First-principles data

triclinic TlC₄O₂F₂ (space group P1̄, triclinic)
functional: r²SCAN shifted to the HSE06 gap
static refractive index n(0): 1.86
electronic dielectric constant: 3.46
index of refraction at 589 nm: 1.92
Δn (long-wavelength limit): 0.265
Δn at 589 nm: 0.303
Abbe number: 21

monoclinic C₂H₄O₆P₂Sn₂ (space group P2₁/c, monoclinic)
functional: r²SCAN+rVV10
elastic modulus c44: 19.0 GPa
elastic modulus c55: 27.0 GPa
elastic modulus c66: 29.3 GPa
elastic modulus c15: 10.6 GPa
elastic modulus c25: 7.5 GPa
elastic modulus c35: 11.3 GPa

tetragonal Sc₄Sn₂N (space group I4/mmm, tetragonal)
functional: DFT-r2SCAN
elastic modulus c11: 177 GPa
elastic modulus c12: 41.8 GPa
elastic modulus c13: 47.6 GPa
elastic modulus c33: 173 GPa
elastic modulus c44: 27.8 GPa
elastic modulus c66: 72.4 GPa

triclinic NbSeSCl₂ (space group P1̄, triclinic)
functional: r²SCAN+rVV10 shifted to the HSE06 gap
n at 589 nm along the indicatrix axis 26° from the crystallographic c axis: 2.54
principal refractive index at 589 nm (44° from a): 2.61
index of refraction at 25° to the b-axis for a wavelength of 589 nm: 2.79